Computed values

SiO₂(101) (α-cristobalite, single SiOH: 4.9 nm⁻²), S atom (in C6H17HfN2S; bonded to H and Hf; accepting an H bond from O) of the adsorbed product of the step O-Hf(NEtMe)3* + H2S → O-Hf(NEtMe)2(SH)* + HNEtMe (earlier: Hf(NEtMe)4 binds at O-H and loses NEtMe as HNEtMe), coverage 0.61 × 10¹⁴ cm⁻²
functional: HSE06 ΔSCF on r2SCAN+rVV10 geometries
remark: its lab check passed, but had no case like this; the product may have lower forms
BE(S 2p3/2) relative to E_vac of the surface prior to adsorption (single-line experimental calibration): 167.54 eV